Simulation summary

Compound, Symmetry, Case, Functional, Remark, ε(0), expt.
potassium metagallate, Pna2_1, -, GGA-PBEsol, -, 8, -
Na2YBiTe3Se, Pm, -2% biaxial strain in the (010) plane, r²SCAN, -, 22, -
O8PbSi2Sn, C2/m, -, GGA-PBEsol, doubtful, 17, -
alpha-bismuth sesquioxide, P2_1/c, at 10 GPa, GGA-PBEsol, -, 32, Bi2O3 (P21/c) at ambient pressure: static permittivity = 40
GeHf2O8Sn, I-4m2, -, GGA-PBEsol, -, 21, -
AuCsSe3, C2/c, +1.2% shear deformation between [001] and [010], GGA-PBEsol, doubtful, 12, -
hafnium zirconate, P-4m2, -, GGA-PBEsol, -, 55, "Hf0.5Zr0.5O2 (alloy, Pca21): static permittivity = 36 (10 nm film, 1 kHz, zero bias, oxygen-rich (10 s ozone dose), ferroelectric, small-signal capacitance)"
HfZr2O6, Cm, -, r²SCAN, -, 22, -
NaRbS2Zn, C2/c, +5.4% shear deformation between [010] and [100], r²SCAN, -, 10, -
Na2Rb2S3SeZr, P1, -, GGA-PBEsol, -, 6, -
Cd2F6Zn, P-3m1, -, r²SCAN, -, 26, -
Mg4S4TeZn, I-4, -, GGA-PBEsol, -, 8, -
F6Fr2GaNa, Fm-3m, -, r²SCAN+D3(BJ)-ATM, -, 8, -
Cl6K2LaRb, R3, -, GGA-PBEsol, -, 5, -
strontium thioaluminate, I422, -, r²SCAN, -, 9, -
Au2Br4CsRb5, C2/m, "biaxial ε_∥ = -1%, (001) plane", r²SCAN+D4, -, 5, -
titanium orthosilicate, I-4m2, -, GGA-PBEsol, -, 14, "Ti0.5Si0.5O2 (alloy): static permittivity = 23 (sol-gel film calcined at 600 C, 0.5 kHz to 13 MHz, approximate)"
AlBi2O6Sc, R3, "(0001)-plane biaxial strain: +1.5%, cell clamped out of plane", r²SCAN+D3(BJ), -, 40, -
O3ScY, P2_1/m, -, GGA-PBEsol, -, 20, O3ScY (amorphous): static permittivity = 17 (film)
Be2P4SiSn, I-4, "biaxial ε_∥ = +2%, (001) plane", r²SCAN, -, 11, -
TaAsO5, P4/nmm, -, r²SCAN, -, 15, -
S2SeY2, Immm, -, GGA-PBEsol, -, 15, -
K2NaH2F, Cmcm, -, r²SCAN+D4, -, 22, -
GePd2SiTi2, R3m, -, GGA-PBEsol, doubtful, 26, -
Bi2InO4F, C2/m, -, r²SCAN+D3(BJ), -, 36, -
GaKSe2, I-42d, -, r²SCAN, -, 10, -
Ba2Lu4O9Sr, R3, -, r²SCAN, -, 22, -
Ba2GaNbO6, Fm-3m, "biaxial ε_∥ = -3%, (111) plane", GGA-PBEsol, -, 26, -
Ag2BaS2SeSr, Cm, at 3 GPa, r²SCAN, -, 12, -
CsSrH2F, P4/mmm, -, r²SCAN+D3(BJ), -, 14, -
Sr2P2O7, C2/m, +2.25% shear strain between [001] and [010], GGA-PBEsol, -, 8, "unstrained Sr2P2O7 (α, Pnma): static permittivity = 7.1 (ceramic, at microwave frequency)"
GeSi3C4, P-4m2, +3% uniaxial strain along [001], r²SCAN, -, 10, -